Simulation summary

Crystal  Space group  System  Method  Remark  Result
Ge3AsP2  C2/m, monoclinic  sheet, 2 ML  r2SCAN+D3(BJ)  -  average nearest-neighbor distance 2.353 Å; thickness t measured between outermost atomic centres 11.57 Å; avg. interlayer spacing 6.758 Å
Hf3TiS4Se4  P-3m1  neutral O interstitial, 36-atom cell  HSE06+D3(BJ)  -  theoretical largest energy gap near the Fermi level 0.282 eV; theoretical HOMO-LUMO energy gap ΔEHL 0.282 eV
Hf2AlN  R-3m, rhombohedral  neutral aluminum self-interstitial, 28 atoms/cell  optB88-vdW  -  D(E) averaged from about 0.4 eV below to about 0.4 eV above EF 0.423 states/eV per atom
YCu4Ga2  I4/mmm, tetragonal  -  MS2  -  D(E) averaged from about 0.4 eV below to about 0.4 eV above EF 0.323 states/eV per atom
Cd8Te3Se4S  P3m1  -  DFT-HSE06  -  theoretical Eg 1.25 eV
VCl2I  Amm2, orthorhombic  hafnium at the vanadium position, substituted fraction x = 1/8  r2SCAN+D3(BJ)  doubtful: the average over energy may be far from the value at the Fermi level itself, and can even change the other way  D(E) averaged from about 0.4 eV below to about 0.4 eV above EF 0.327 states/eV per atom
Ga3B2As5  Imm2, orthorhombic  neutral vacancy on the arsenic sublattice (next to 1 B), 50 atoms/cell  DFT-PBEsol  doubtful: it relaxed to a cell whose proportions differ from the given one's by over 8%  M_tot per cell 0.143 μB; highest spin magnetic moment among all atomic sites 0.025 μB
Sc7CoCl12  R-3, rhombohedral  neutral antisite cobalt on the chlorine sublattice (site 1 of 2), 40 atoms/cell  GAM  -  M_tot per cell 0.000 μB; highest spin magnetic moment among all atomic sites 0.761 μB
Cs4MgAsP  R3m  -  DFT-PBEsol  -  bulk modulus B 13 GPa
HfTi4S4Se6  P3m1  -  DFT-PBEsol  -  D(E) averaged from about 0.4 eV below to about 0.4 eV above EF 0.358 states/eV per atom
TiVMo2Pd2  Imma  -  DFT-r2SCAN  -  crystal density 9.271 g/cm3; average nearest-neighbor distance 2.614 Å; lattice parameter a 4.426 Å; b 4.428 Å; length of lattice vector c 18.41 Å; average nearest-neighbor distance around V (CN = 14) 2.863 Å
ScSbSe2Te  P1, triclinic  lead at the antimony position (next to 6 Se), substituted fraction x = 1/6  r2SCAN+D3(BJ)  doubtful: it includes the strain energy of another functional's geometry  substitutional energy -0.31 eV
PtAu  P4/nmm, tetragonal  -  BEEF-vdW  -  D(E) averaged from about 0.2 eV below to about 0.2 eV above EF 0.925 states/eV per atom; mean magnitude of the group velocity on the Fermi surface 3.958 10⁵ m/s
Co3Ru3Ni2Cu6  Amm2, orthorhombic  -  N12  doubtful: it includes the strain energy of another functional's geometry  mixing energy relative to Co3NiCu3 and Ru3NiCu3 in the I4mm structure 20.57 meV/atom
SbAs3N4O4  P1  -  DFT-HSE06  doubtful: it includes the strain energy of another functional's geometry  mixing energy relative to SbNO and AsNO in the Cc structure 1.635 meV/atom
Y3Cu4Zn2  C2/m, monoclinic  (110) face, film thickness 7.8 Å  DFT-r2SCAN  -  theoretical Eg 0.00 eV
Ag2AlTeSe4  P1, triclinic  silicon at the aluminum position, substituted fraction x = 1/4  HISS  -  D(E) averaged from about 0.4 eV below to about 0.4 eV above EF 0.296 states/eV per atom
Zr4CO  Pnc2, orthorhombic  neutral vacancy on the oxygen sublattice, 24 atoms/cell  DFT-r2SCAN  -  mean outward NN displacement Δr around the defect 0.052 Å; maximum host-atom displacement Δr_max 0.079 Å
ScCuSnSe2Te  Cmcm, orthorhombic  gallium at the tin position, substituted fraction x = 1/6  DFT-HSE06  -  D(E) averaged from about 0.4 eV below to about 0.4 eV above EF 0.137 states/eV per atom
Rb2NaInF6  Fm-3m  -  DFT-HSE06  -  theoretical largest energy gap near the Fermi level 7.694 eV; theoretical HOMO-LUMO energy gap ΔEHL 7.694 eV
SrAgVTe3  P21/m, monoclinic  -  HISS  doubtful: the run may have ended in a false, metastable or unconverged electronic or spin state  D(E) averaged from about 0.4 eV below to about 0.4 eV above EF 0.381 states/eV per atom; degree of spin polarisation around EF 38.51 %; highest spin magnetic moment among all atomic sites 2.713 μB
Mg2Al3GaO8  R-3m, rhombohedral  -  DFT-PBEsol  -  Hill shear modulus 93.46 GPa; polycrystalline Young's modulus (Hill) 240.6 GPa; maximum phonon frequency at Γ (simulation cell) 727.6 cm⁻¹; mixing energy relative to MgAl2O4 and MgGa2O4 in the Fd-3m structure 5.338 meV/atom; Poisson's ratio (Hill) 0.287; vL (polycrystal) 8.863 km s⁻¹
Zr3N2  R3m, rhombohedral  neutral vacancy on the nitrogen sublattice (site 1 of 2), 35-atom host supercell, N-rich regime  SevenNet-0 (machine-learned potential)  -  E_form 2.80 eV
Fe3Al  Fm-3m, cubic  zinc at the iron position (next to 8 Fe), substituted fraction x = 1/24  PBEsol+DMFT  -  maximum long-time d-shell magnetic moment in the paramagnetic phase 2.330 μB; largest instantaneous d-shell moment m_inst 2.620 μB
HfRh4Zn2Al  P4/mmm  Ge substituting for Al, 1 in 4  DFT-HSE06  -  D(E) averaged from about 0.4 eV below to about 0.4 eV above EF 0.156 states/eV per atom
Na4MgSi2Se6  C2  P substituting for Si, 1 in 4  DFT-HSE06  doubtful: it includes the strain energy of another functional's geometry  substitutional energy 2.28 eV
NiCuC4N4  -  neutral C vacancy in a sheet, 20-atom cell  DFT-r2SCAN  doubtful  theoretical largest energy gap near the Fermi level 1.170 eV
Pt2AuAg8  C2/m  (100) surface, 7.0 Å film  DFT-HSE06  -  theoretical Eg 0.00 eV
Sc2Rh4ZnGa  P4/mmm  neutral Rh-on-Ga antisite, 32-atom cell  BEEF-vdW  -  D(E) averaged from about 0.4 eV below to about 0.4 eV above EF 0.536 states/eV per atom
Al5P2Sb3  R3m, rhombohedral  (11-20) face, film thickness 8.3 Å  HSE03  doubtful: it includes the strain energy of another functional's geometry  E_surf 0.58 J/m2
ZrS2  P21/m, monoclinic  (100) face, film thickness 19.2 Å  optB88-vdW  -  electron affinity (EA) 5.14 eV
BaLa2Te4  Cmcm  As substituting for Te (next to 2 Ba and 2 La), 1 in 16  DFT-PBEsol  -  substitutional energy 2.02 eV